Calculated properties

crystal & symmetry & system & functional & remark & result \\
\hline
HfZrTi$_2$O$_8$ & I-4 & - & GLLB-SC & - & calculated band gap 5.54 eV \\
SiP & - & Se replacing P (site 3 of 3) in a sheet, substituted fraction x = 1/18 & PBE & doubtful & work function Φ 3.97 eV \\
CrSiTe$_3$ & R-3 & - & PET-OMat-S+D3(BJ) (machine-learned potential) & - & volume per atom 25.9 Å³/atom \\
MgCu2-type SrAl2 & Fd-3m & neutral Sr-on-Al antisite, 48-atom cell, Sr-rich & PBEsol & doubtful & defect formation enthalpy ΔH$_f$ 1.05 eV \\